crystal, system, functional, remark, C_Q (e²qQ/h) of ⁶⁷Zn [MHz], quadrupolar asymmetry parameter η_Q
non-crystalline InGaZnO4, "Zn atom (bonded to 4 O; 2.67 Å from the defect) at interstitial H (charge -1; as a hydroxyl; nearest metals Zn at 2.6 Å, Zn at 2.7 Å, In at 2.7 Å, In at 2.9 Å and Zn at 3.4 Å)", r²SCAN, "such values missed their lab check; a learned potential made the glass; it may ionize in a larger cell; metals trap two of the electrons, and in HSE06 such forms are almost never as stable as charge +1", -18.2, 0.84